crystal, case, functional, remark, result
gaseous HfCpCl, name: chloro(cyclopentadienyl)hafnium, ωB97X-D3(BJ), a ground state's spin is unsure, charge on the Hf atom from Hirshfeld population analysis (HPA) 0.38 e; net Hirshfeld charge on the C₅H₅ ligand -0.12 e; charge on the Cl atom from Hirshfeld population analysis (HPA) -0.26 e
gaseous HfHF2⁺, "singlet, cation of: difluorohydridohafnium", ωB97X-D3(BJ), -, charge on the Hf atom from Hirshfeld population analysis (HPA) 1.43 e; charge on the H atom from Hirshfeld population analysis (HPA) -0.09 e; Hirshfeld atomic charge of each F -0.17 e
gaseous Hf(O)H⁺, "triplet, rearranged, cation of: hydridooxohafnium", ωB97X-D3(BJ), -, charge on the Hf atom from Hirshfeld population analysis (HPA) 1.06 e; charge on the O atom from Hirshfeld population analysis (HPA) -0.31 e; charge on the H atom from Hirshfeld population analysis (HPA) 0.25 e; Hirshfeld spin population on the Hf atom 1.99; Hirshfeld spin population on the O atom 0.01; Hirshfeld spin population on the H atom 0.00
gaseous HfCl4(C2H4)⁻, "doublet, anion of: tetrachloro(ethylene)hafnium", ωB97X-D3(BJ), -, charge on the Hf atom from Hirshfeld population analysis (HPA) 0.49 e; lowest Hirshfeld partial charge on any Cl atom -0.32 e; most positive Hirshfeld charge on a single Cl atom -0.31 e; net charge on the bound ethylene molecule from Hirshfeld population analysis -0.23 e; Hirshfeld spin population on the Hf atom 0.29; least positive Hirshfeld spin population of any chlorine atom 0.01
gaseous Hf(SiMe3)(OMe)3⁺, "doublet, cation of: trimethoxo(trimethylsilyl)hafnium", ωB97X-D3(BJ), -, charge on the Hf atom from Hirshfeld population analysis (HPA) 0.88 e; Hirshfeld charge on the trimethylsilyl ligand 0.49 e; Hirshfeld fragment charge of each methoxido ligand -0.12 e; Hirshfeld spin population on the Hf atom 0.37; Hirshfeld spin population on the trimethylsilyl ligand 0.62; Hirshfeld spin on each OCH3 ligand 0
gaseous Hf(CF3)(OMe)3⁺, "doublet, rearranged, cation of: trimethoxo(trifluoromethyl)hafnium", ωB97X-D3(BJ), -, charge on the Hf atom from Hirshfeld population analysis (HPA) 0.83 e; Hirshfeld spin population on the Hf atom 0.01
gaseous Hf(vinyl)4⁺, "doublet, rearranged, cation of: tetravinylhafnium", ωB97X-D3(BJ), -, charge on the Hf atom from Hirshfeld population analysis (HPA) 0.66 e; Hirshfeld spin population on the Hf atom 0.27
gaseous Hf(SiH3)(OMe)3⁺, "doublet, cation of: trimethoxo(silyl)hafnium", ωB97X-D3(BJ), -, charge on the Hf atom from Hirshfeld population analysis (HPA) 0.93 e; Hirshfeld (stockholder) charge q on the silyl ligand 0.39 e; Hirshfeld fragment charge of each methoxido ligand -0.11 e; Hirshfeld spin population on the Hf atom 0.32; SiH3 group spin population (Hirshfeld) 0.67; Hirshfeld spin on each OCH3 ligand 0